## Ti7C2N5 [C2/m], C2/m order with 43% unlike pairs
SevenNet-0 (machine-learned potential) results
energy relative to the C2/m order with 52% unlike pairs: 8.541 meV/atom

## Hf<sub>2</sub>N<sub>7</sub>Ti<sub>5</sub> [No. 12], ordered C2/m structure with 48% unlike-atom pairs
PET-OMat-S (machine-learned potential) results
energy relative to the C2/m order with 52% unlike pairs: -3.370 meV/atom